DFT results

| compound | space group | system | theory | result |
|---|---|---|---|---|
| alpha-stannous oxide | P4/nmm, no. 129 | F-on-O substitution (FO), 1 in 16 | vdW-DF-cx | density of states within about 0.4 eV of the Fermi level 0.079 states/eV per atom |
| orthorhombic ThAu | Cmcm, no. 63 | neutral Au-site vacancy (VAu), under +1.5% of biaxial strain in the (001) plane, 24-atom cell | DFT (PBEsol) | density of states within about 0.4 eV of the Fermi level 1.078 states/eV per atom |
| monoclinic VTiSi4 | C2/m, no. 12 | - | DFT (r2SCAN) | density of states within about 0.4 eV of the Fermi level 0.402 states/eV per atom |
| VW2NbS8 | P3m1 | neutral S vacancy (site 1 of 8), 36-atom cell | DFT (PBE) | density of states within about 0.4 eV of the Fermi level 0.322 states/eV per atom; spin polarisation near the Fermi level -14.26 %; net spin moment of the cell 2.627 μB; largest spin moment on one atom 0.830 μB |